Calculated properties

1. Hf4IrPd3 (space group Pm): r2SCAN states at Fermi level with spin-orbit coupling 0.70 per eV per atom
2. Ba2Y2Bi2S (space group I4/mmm): r²SCAN+rVV10 states at Fermi level with spin-orbit coupling 0.83 per eV per atom
3. Pd6Sn2Si (space group P-62m): r2SCAN states at Fermi level with spin-orbit coupling 0.20 per eV per atom
4. Sc2Mg2IrIn6 (space group P4/mmm): r2SCAN states at Fermi level with spin-orbit coupling 0.33 per eV per atom
5. NaTlSn2Se4 (space group P2/m): r²SCAN+rVV10 states at Fermi level with spin-orbit coupling 0.40 per eV per atom
6. Ca2PtAu (space group Fm-3m): r2SCAN states at Fermi level with spin-orbit coupling 0.55 per eV per atom
7. BiMnO4 (space group I41md): r²SCAN+U states at Fermi level with spin-orbit coupling 0.11 per eV per atom
8. MgRhTe (space group F-43m): r2SCAN states at Fermi level with spin-orbit coupling 0.50 per eV per atom
9. La2OsPtP2O2 (space group P-4m2): r2SCAN states at Fermi level with spin-orbit coupling 0.30 per eV per atom, cohesive energy with spin-orbit coupling 6.21 eV/atom
10. YbMgGa4 (space group P-6m2): r2SCAN states at Fermi level with spin-orbit coupling 0.27 per eV per atom
11. MnPt2Cu3 (space group Fddd): r2SCAN states at Fermi level with spin-orbit coupling 0.35 per eV per atom, cohesive energy with spin-orbit coupling 4.47 eV/atom
12. CaIrB (space group Cmce): r2SCAN states at Fermi level with spin-orbit coupling 0.30 per eV per atom, cohesive energy with spin-orbit coupling 5.51 eV/atom
13. BaSn2Bi (space group Cmcm): r²SCAN+rVV10 states at Fermi level with spin-orbit coupling 0.54 per eV per atom
14. La3Au2Sn2 (space group C2/m): r2SCAN states at Fermi level with spin-orbit coupling 0.81 per eV per atom
15. La2TaNbN5 (space group Cmc21): r2SCAN states at Fermi level with spin-orbit coupling 0.31 per eV per atom, cohesive energy with spin-orbit coupling 6.51 eV/atom
16. Ag5ZnSn (space group P4/mmm): r2SCAN states at Fermi level with spin-orbit coupling 0.33 per eV per atom
17. YRhPdAu (space group Pmmm): r2SCAN states at Fermi level with spin-orbit coupling 0.53 per eV per atom
18. MgTi2Pt2 (space group P4/mbm): r2SCAN states at Fermi level with spin-orbit coupling 0.45 per eV per atom, cohesive energy with spin-orbit coupling 5.09 eV/atom
19. Ir2VTe6 (space group C2/m): r2SCAN states at Fermi level with spin-orbit coupling 0.26 per eV per atom
20. La4PtAl (space group P21/m): r2SCAN states at Fermi level with spin-orbit coupling 0.98 per eV per atom, cohesive energy with spin-orbit coupling 4.57 eV/atom
21. Ca5Ag2Au2 (space group Cmce): r2SCAN states at Fermi level with spin-orbit coupling 0.53 per eV per atom
22. Hf3RhCu2 (space group Cmmm): r2SCAN states at Fermi level with spin-orbit coupling 0.83 per eV per atom, cohesive energy with spin-orbit coupling 5.57 eV/atom
23. Sr2CuGa3Sn4 (space group P-4m2): r2SCAN states at Fermi level with spin-orbit coupling 0.27 per eV per atom
24. HfPd4In3 (space group I4/mmm): r2SCAN states at Fermi level with spin-orbit coupling 0.23 per eV per atom
25. Pd4PtAg3 (space group C2/m): r2SCAN states at Fermi level with spin-orbit coupling 1.00 per eV per atom
26. Pt3Cu2Au (space group Fddd): r2SCAN states at Fermi level with spin-orbit coupling 0.45 per eV per atom
27. MgIn12Bi7 (space group R-3): r²SCAN+rVV10 states at Fermi level with spin-orbit coupling 0.37 per eV per atom
28. NiAgAu4 (space group P4/mmm): r2SCAN states at Fermi level with spin-orbit coupling 0.40 per eV per atom
29. Sr3Pt2Sn7 (space group Cmmm): r2SCAN states at Fermi level with spin-orbit coupling 0.46 per eV per atom
30. NbTe3 (space group Cmcm): r²SCAN+rVV10 states at Fermi level with spin-orbit coupling 0.35 per eV per atom
31. Co3PdPt4 (space group Cmmm): r2SCAN states at Fermi level with spin-orbit coupling 0.66 per eV per atom
32. ZnIn2Sn (space group P4/mmm): r2SCAN states at Fermi level with spin-orbit coupling 0.42 per eV per atom